First-principles data

According to r2SCAN0, rutile FeF2 in P42/mnm (remark: in its own antiferromagnetic order) has a net moment of 0.00 μB per atom. Experimentally, FeF2 (amorphous) has a saturation moment per atom of 1.3 μB (film, approximate; saturated at high field, below 21 K, magnetization).
According to r2SCAN0, cubanite (Fe₂CuS₃) in Pnma (remark: in its own antiferromagnetic order) has a net moment of 0.00 μB per atom.
According to SCAN, B27-TiB has a net moment of 0.00 μB per atom.
According to rev-vdW-DF2, the chromium fluoride CrF₂ in P2₁/c (remark: in its own antiferromagnetic order) has a net moment of 0.00 μB per atom.
At the optB86b-vdW level, rock-salt TiN in Fm-3m shows a net moment of 0.00 μB per atom.
At the BLYP level, bcc Cr (remark: in its own antiferromagnetic order) shows a net moment of 0.00 μB per atom.
According to r2SCAN+U, almandine (Al₂Fe₃Si₃O₁₂) has a net moment of 0.00 μB per atom.
According to BEEF-vdW, ilmenite (TiFeO₃) has a net moment of 0.80 μB per atom.